Calculated properties

gaseous Ni(acac)2, acac: acetylacetonate by PBE0-D3(BJ) (remark: a ground state's spin is unsure) -> center-to-ligand Ni-O distance 1.857 Å, intrinsic atomic orbital (IAO) charge on the central Ni 1.10 e, partial atomic charge of the central Ni by Bader partitioning 1.18 e
gaseous Ni(OMe), name: methoxonickel by ωB97X-D3(BJ) -> distance between the nickel and oxygen atoms 1.761 Å